Computed values

the gas-phase ion-pair formation e⁻ + GaH(OtBu) → GaH⁻ + OtBu⁺ (rearranged) + e⁻ was studied in B2GP-PLYP-D3(BJ)//ωB97X-D3(BJ) (remark: not checked against measurements), where its thermochemical onset at 0 K equals 8.31 eV.

the gas-phase ion-pair formation e⁻ + Ru(cod) → Ru⁻ + cod⁺ + e⁻ (cod: 1,5-cyclooctadiene) was studied in ωB97M-V//ωB97X-D3(BJ) (remark: not checked against measurements; an atom's spin-orbit lowering may be too small), where its thermochemical onset at 0 K equals 10.48 eV.

Within CCSD(T)//ωB97X-D3(BJ), electron-impact cracking of Si(OH)$_2$ gas to Si(OH)⁺ + OH + 2e⁻ (remark: not checked against measurements) is found to have a thermochemical onset at 0 K of 12.00 eV.

the gas-phase dissociative electron attachment e⁻ + SeMe(CF3) → SeMe + CF3⁻ was studied in PBE0-D3(BJ)//ωB97X-D3(BJ) (remark: not checked against measurements), where its thermochemical onset at 0 K equals 1.15 eV.

the gas-phase dissociative electron attachment e⁻ + TiMeF → TiMe + F⁻ was studied in PBE0-D3(BJ)//ωB97X-D3(BJ) (remark: not checked against measurements), where its thermochemical onset at 0 K equals 3.01 eV.

the gas-phase dissociative ionization e⁻ + Ta(SiMe3)Cl4 → Ta(SiMe3)Cl3 + Cl⁺ + 2 e⁻ was studied in r2SCAN-D4//ωB97X-D3(BJ) (remark: not checked against measurements), where its thermochemical onset at 0 K equals 17.05 eV.

Within ωB97M-V//ωB97X-D3(BJ), the gas-phase dissociative ionization e⁻ + SiMeF → SiF⁺ + CH3 + 2 e⁻ (remark: not checked against measurements) is found to have a thermochemical onset at 0 K of 10.44 eV.

the gas-phase dissociative ionization e⁻ + CF3CH2 → CF3CH + H⁺ + 2 e⁻ (parent molecule: 2,2,2-trifluoroethyl radical) was studied in r2SCAN-D4//ωB97X-D3(BJ) (remark: not checked against measurements), where its thermochemical onset at 0 K equals 18.27 eV.

the gas-phase dissociative electron attachment e⁻ + SiMe2(NHtBu) → SiMe2⁻ + NHtBu was studied in ωB97M-V//ωB97X-D3(BJ) (remark: not checked against measurements), where its thermochemical onset at 0 K equals 2.73 eV.

Within B2GP-PLYP-D3(BJ)//ωB97X-D3(BJ), the gas-phase dissociative ionization e⁻ + RhCp(C2H4)(CO) → Rh(C2H4)(CO) + Cp⁺ + 2 e⁻ (remark: not checked against measurements) is found to have a thermochemical onset at 0 K of 12.16 eV.

ion-pair production in the gas phase (e + PH(OH) → PH⁺ + OH⁻ + e) was studied in PBE0-D3(BJ)//ωB97X-D3(BJ) (remark: not checked against measurements), where its thermochemical onset at 0 K equals 12.41 eV.

dissociative electron attachment to gas-phase NbO$_2$Br yielding O⁻ and NbOBr was studied in PBE0-D3(BJ)//ωB97X-D3(BJ) (remark: not checked against measurements), where its thermochemical onset at 0 K equals 5.14 eV.